Simulation summary

At the r2SCAN+rVV10 level, InZr2Sc (space group #139) shows a mean atomic volume of 22 Å³ per atom.

According to r2SCAN, Zn2CuRu (space group #225) has a mean atomic volume of 13 Å³ per atom.